Computed values

[vdW-DF2] HfTi2Ru6Fe3C3 in C2/m (remark: doubtful: it includes the strain energy of another functional's geometry): enthalpy of mixing ΔH_mix from the P4/mmm end members HfRu₂FeC and TiRu₂FeC = 2.922 meV/atom